First-principles data

rev-vdW-DF2 run on inward diffusion of N at the Si-terminated IrSi(011) surface, axes b < a < c, 1.3 N atoms/nm², from its most stable site on the surface to that up to 2.15 Å deep (remark: not checked against measurements; a whole plane shifted sideways, so it may depend on the slab's size) finished: overall barrier height excluding zero-point energy = 1.88 eV, ZPE(TS) − ZPE(IS) = -0.02 eV, preexponential factor A at 300 °C = 7.6e+12 s⁻¹
r2SCAN ΔSCF on r2SCAN+rVV10 geometries run on β-Si3N4(0001) with 6.0 NH2 and 6.0 NH per nm², Cl atom (in ClH7HfN3Si; bonded to Si; accepting an H bond from N) of the adsorbed product of the step Hf-N-H* + SiH2Cl2 → Hf-N-SiH2Cl* + HCl (earlier: HfCl4 binds at N-H and loses Cl as HCl, then NH3 replaces the grafted group's Cl with NH2, releasing HCl (three times)), coverage 0.67 per nm² (remark: not checked against measurements; the product may have lower forms) finished: Cl 2p3/2 BE shift (reference: Cl attached to Si in SiH₂Cl₂ vapor) = -5.49 eV, initial-state contribution to the Cl 2p3/2 core-level shift relative to Cl bonded to Si in gas-phase SiH₂Cl₂ = -4.11 eV, final-state contribution to the Cl 2p3/2 core-level shift relative to Cl bonded to Si in gas-phase SiH₂Cl₂ = -1.38 eV
HSE06-D3(BJ)//r2SCAN+rVV10 run on Si(100)-(2×1), with one OH and one H on each dimer, and every OH on the same side of the row, etch step (*Si)2(*SiH)Si(OH) + HCl(g) → (*Si)2SiCl(OH) + *SiH2 (HCl breaking the Si-Si dimer bond), 1.18 nm² cell (remark: r2SCAN+rVV10 missed its lab check on barriers) finished: energy barrier from the adsorbed state = 1.14 eV, apparent activation barrier relative to the separated reactants = 0.62 eV, reverse activation barrier, E_a,rev = 1.54 eV
rev-vdW-DF2//r2SCAN+rVV10 run on SiMe3(OMe) adsorbed on bare Ge(100), with buckled dimers (p(2×2)), coverage 0.78 per nm², intact (remark: the same calculation in r2SCAN+rVV10 missed its lab check) finished: E_ad (negative values indicate attraction to the surface) = -0.81 eV
RPBE//rev-vdW-DF2 run on CH on I/Rh(111) at an I precoverage of 6.0 atoms/nm², 1.01 nm² cell (remark: the same calculation in rev-vdW-DF2 missed its lab check on clean surfaces) finished: energy of formation from CH₄(g) and H₂(g) = 1.62 eV, change in E_ads with respect to the pristine surface (positive = less strongly bound) = 0.60 eV
r2SCAN + Boltzmann transport with a constant mean free path run on antifluorite Rh₂P, r2SCAN structure (remark: this method missed its lab check) finished: ordinary Hall effect (OHE) coefficient at 295 K (weak field, negative for electrons) = 2.45 ×10⁻¹⁰ m³/C
RPBE//rev-vdW-DF2 run on Cu(hfac) adsorbed on Cu(111), hfac: hexafluoroacetylacetonate (remark: the same calculation in rev-vdW-DF2 missed its lab check) finished: formation energy w.r.t. Cu(s) + H₂O(g) + CH₄(g) + HF(g) + H₂(g) = 11.77 eV
optB88-vdW//rev-vdW-DF2 run on elementary step NH₃* + F* → NH₂* + HF* on Co(0001) (remark: not checked against measurements) finished: ΔE of reaction with adsorbates at infinite separation = 0.87 eV
ωB97X-D3(BJ) run on gaseous RhHClI(CO)2 finished: dipole moment μ = 0.75 D
DFT (PBEsol) run on fluorine at the coincidence-lattice interface between Mo(110) and the N-terminated (0001̄) face of wurtzite-structure AlN, one solute atom per 0.84 nm², matched at 6:5 surface cells, rotated by 19.5°, AlN strained by 1.4% and -0.6% (remark: the same calculation in r2SCAN missed its lab check; an idealized interface, with no sites tried inside the AlN; a lower, rearranged form isn't counted; a lower, rearranged form on a fracture surface isn't counted; includes a transfer of charge that parted faces wouldn't have) finished: Rice-Wang ΔW_sep per solute, solute retained on the cleaved AlN surface (< 0 embrittling) = -0.47 eV
PBEsol ΔSCF on r2SCAN+rVV10 geometries run on bare monoclinic HfO2(-111), N atom (bonded to 2 C and Hf, and to Hf of the surface; N-C 1.46 to 1.48 Å, N-Hf 2.34 Å, N-surface Hf 2.38 Å) of intact adsorbed HfCp(NMe2)3, coverage 0.76 per nm² (remark: its lab check passed, but had no case like this) finished: N 1s XPS binding energy referred to the vacuum level of the surface before adsorption and calibrated to a single measured peak = 403.41 eV
DFT-LDA run on wz-Al₀.₆₇Sc₀.₃₃N with a cation-site Y concentration of 8.33%, (0001) film at -2% biaxial strain, one quasi-random Al28Sc16Y4N48 cell (remark: the same calculation in r2SCAN+rVV10 missed its lab check) finished: high-frequency dielectric constant perpendicular to the c axis = 5.65, electronic contribution-only relative permittivity ε_∞,33, 3 ∥ c = 5.83